First-principles data

According to DFT-PBEsol, KY₄Ge₅ (space group Cmcm, No. 63) has a mean atomic volume of 23.6 Å³ per atom. According to DFT-r2SCAN, AgBi₂O₆ (space group C2/m, No. 12) has a formation energy per atom of -0.61 eV per atom. According to DFT-PBEsol, Hf7Al3B20 (space group P6/mmm) has a mean atomic volume of 9.4 Å³ per atom. At the r²SCAN+rVV10 level, Bi7As9O23 (space group P1) shows a crystallographic density Dx of 6.96 g cm⁻³ and a cohesive energy of the solid of 4.18 eV per atom. According to the study of doping limits (r²SCAN, against HSE06's band edges), YTa₃N₆ (space group P2₁/m, No. 11) has an n-type Fermi-level pinning position below the conduction band edge of -0.20 eV, a Fermi-level limit for hole doping, measured upward from the top of the valence band of 1.23 eV and a max(n-type doping limit below CBM, p-type doping limit above VBM) of 1.23 eV. According to DFT-r2SCAN, Cu₂HgSiSe₃S (010) (space group Cm, No. 8) has a r2SCAN E_ads(H₂, molecular) of -0.05 eV. At the a fit to the RPA's screening (on r²SCAN's bands) level, OsSbS (space group Fdd2) shows an inverse screening radius of 1.39 Å⁻¹. According to DFT-r2SCAN, Ga₄TiIr₅O₂₀ (space group Cmmm, No. 65) has a magnetization M of 0.03 μ_B/atom. At the r²SCAN+U level, Na2NiSnO4 (space group P2/c) shows a crystallographic density Dx of 5.32 g cm⁻³ and an energy above the convex hull of competing phases of 1 meV atom⁻¹. At the RPBE level, the (01-15) surface of In3Te2 (space group R-3m) shows a surface energy per unit area of 0.09 J/m^2. At the DFT-PBEsol level, LaOsSiH₂ (202̄3) (space group P6₃/mmc, No. 194) shows a surface energy per unit area of 1.37 J/m^2. At the DFT-r2SCAN level, an interstitial helium atom (Heᵢ) in AlZr₆N₈ (space group Fm3̄m, No. 225) (remark: in a cell of 15 atoms) shows a binding energy for single-He insertion of -0.66 eV and a relaxation volume of one He interstitial of 1.3 Å3. According to DFT-HSE06, CsTlMgSnO₄ (space group P4/nmm, No. 129) has a calculated min. direct gap of 2.31 eV, a crystallographic density Dx of 6.57 g cm⁻³ and an energy above the convex hull of competing phases of 204 meV atom⁻¹. At the DFT-r2SCAN level, Ca3SnTe4 (space group Pm-3m) shows a magnetization M of 0.00 μ_B/atom. According to DFT-r2SCAN, Hf₃NiPt₂ (space group Pnma, No. 62) has a magnetization M of 0.00 μ_B/atom. At the DFT-r2SCAN level, RbBa₂Sr₂Ca₂H₅S₄ (space group I4/mmm, No. 139) shows a formation energy per atom of -1.48 eV per atom.